According to ωB97M-V//ωB97X-D3(BJ), gaseous MnCp(CO)(PH3)⁻ (doublet, anion of: carbonyl(cyclopentadienyl)(phosphine)manganese) (remark: the quartet is spin-contaminated, so the true gap may differ much) has a ΔE<sub>elec</sub> (quartet − doublet) of 0.32 eV.